Crystal; Symmetry; System; Theory; Remark; Result
Sc2Ir5P2; P4/mmm; neutral Ir vacancy (14-fold site), 36-atom cell; HSE; -; density of states within about 0.4 eV of the Fermi level 0.240 states/eV per atom
Cu3P; P6_3cm, no. 185; Si_P, substituted fraction x = 1/6; r²SCAN; -; density of states within about 0.4 eV of the Fermi level 0.157 states/eV per atom
La2MnPt4Si3; P-4m2, no. 115; Co_Mn, substituted fraction x = 1/4; GGA-PBEsol; not the ground state; substitution energy 0.05 eV
NaAuI3; C2/m, no. 12; -; PET-MAD-S 1.6+D3(BJ) (machine-learned potential); -; formation energy -0.82 eV/atom